Calculated properties

When the band of the O-H stretch of OH bonded to Ga (one mode per cell) at the reacting site after the step Ga-O-H* + HfCl4 → Ga-O-HfCl3* + HCl (earlier: GaMe3 binds at O-H and loses Me as CH4, then H2O replaces the grafted group's Me with OH, releasing CH4 (twice)) on hydroxylated α-cristobalite SiO2(101) (single silanols, 4.9 OH/nm²) (in-plane cell area of 1.6 nm²) is calculated with rev-vdW-DF2 (remark: not checked against measurements; the product may have lower forms), the IR band intensity per simulation cell (electric field along the surface normal) is 23 km/mol.